DFT results

Task: estimate the HSE06 result for orthorhombic PuBrF$_2$ [Cmcm, No. 63].
Answer: calculated minimum direct band gap 3.46 eV

Task: estimate the r2SCAN result for monoclinic Ca$_3$AuGa$_3$ [C2/m, No. 12].
Answer: mean atoms-in-molecules (AIM) basin volume for Ca 15.4 Å3, mean atoms-in-molecules (AIM) basin volume for Au 30.8 Å3 and mean atoms-in-molecules (AIM) basin volume for Ga 30.6 Å3

Q: What does r2SCAN give for tetragonal ScNi$_2$B$_2$ [I4/mmm, No. 139]?
A: The mean atoms-in-molecules (AIM) basin volume for Sc is 9.2 Å3, the mean atoms-in-molecules (AIM) basin volume for Ni is 11.1 Å3 and the mean atoms-in-molecules (AIM) basin volume for B is 9.6 Å3.

Q: What does r2SCAN give for Ti3Rh2IrGa3 [P-62m]?
A: The ε′(633 nm) is 16 and the ε$_2$ at 633 nm is 29.